Simulation summary

formula	system	method	result
second intermediate in the aqueous oxidation of the Ge-Si bond of Ge(OSiH3)3-SiH3 (a cluster model of SiGe under its native oxide) by H2O2	3 further explicit waters, etchant at 1 mol/L, multistep oxidation; at this point: with the bond broken and nothing in its place	ωB97M-V/SMD//B3LYP-D4	charge of the central Ge in Knizia's intrinsic atomic orbital scheme 0.86 e; IAO charge q(Si) of the leaving atom 1.02 e
third transition state in the aqueous oxidation of the Ge-Si bond of Ge(SiH3)F2-SiH3 (a cluster model of SiGe) by HO2⁻	3 further explicit waters, etchant at 1 mol/L, multistep oxidation; at this point: Ge-O forms and O-O breaks	ωB97M-V/SMD//B3LYP-D4	charge of the central Ge in Knizia's intrinsic atomic orbital scheme 0.59 e; IAO charge q(Si) of the leaving atom 1.03 e; Wiberg bond index (WBI) for the incipient Ge–O bond 0.19